Computed values

Formula & Space group & Functional & Result \\
\hline
MgCd$_{4}$Se$_{5}$ (magnesium cadmium selenide) & I-4 & PET-OMAD-S+D3(BJ) (machine-learned potential) & ΔE$_{f}$ -0.62 eV/atom \\
Hf2TiV3In2C2 & Fmmm & HSE06 hybrid DFT & theoretical band gap 0.00 eV \\